{"compound": "GaAl2P2Sb", "space_group": "I-4m2", "system": "same cell size and shape as GaAl2P2As", "method": "PBEsol+D3(BJ)", "directionally averaged hole effective mass (harmonic mean) [m₀]": 0.242}
{"compound": "Al3PAs2", "space_group": "P3m1", "method": "PBE", "directionally averaged hole effective mass (harmonic mean) [m₀]": 0.266}